With BLYP, we obtain for Zr2Ta2Rh (I4/mmm, tetragonal) (remark: doubtful: it includes the strain energy of another functional's geometry) a formation energy of -0.34 eV/atom.